tetragonal MgFeRh4Al2 (P4/mmm, tetragonal) by HSE06 => average DOS within approximately ±0.4 eV of the Fermi level 0.149 states/eV per atom, spin polarization near EF -4.86 %, max. atomic spin moment ms 3.668 Bohr magnetons
IrGe4 (P3121), Sn substituting for Ge (site 2 of 3), 1 in 24 by MS0 => average DOS within approximately ±0.4 eV of the Fermi level 0.225 states/eV per atom
tetragonal Nb8N (P42/mnm, tetragonal), Ti substituting for Nb (Ti_Nb) (14-fold site), 1 in 32 by r²SCAN => average DOS within approximately ±0.4 eV of the Fermi level 0.899 states/eV per atom
Pd3NiZn2 (Cmmm) by PBEsol => average DOS within approximately ±0.4 eV of the Fermi level 0.833 states/eV per atom, spin polarization near EF -26.63 %, isotropic shear modulus μ (Hill approximation) 46.16 GPa, Hill Young's modulus EH 127.6 GPa, max. atomic spin moment ms 0.300 Bohr magnetons, Poisson's ratio νH in the Hill approximation 0.382
cubic NpAl3 (Pm-3m, cubic) by TASK (remark: not the ground state) => average DOS within approximately ±0.4 eV of the Fermi level 1.059 states/eV per atom, spin polarization near EF 68.72 %, max. atomic spin moment ms 3.789 Bohr magnetons [lab value: ordered moment = 1.2 μB (AuCu3 type, for Np, neutron diffraction or Mössbauer)]
orthorhombic Y2Co4GaGe3 (C222, orthorhombic) by PBEsol => average DOS within approximately ±0.4 eV of the Fermi level 0.783 states/eV per atom
cubic ScZrZn2 (Fm-3m, cubic) by r²SCAN => average DOS within approximately ±0.4 eV of the Fermi level 0.766 states/eV per atom
rhombohedral ScRu2RhGa4 (R-3m, rhombohedral), Sn substituting for Ga (Sn_Ga) (next to 6 Ga, 1 Rh, 4 Ru and 3 Sc), 1 in 16 by r²SCAN => average DOS within approximately ±0.4 eV of the Fermi level 0.332 states/eV per atom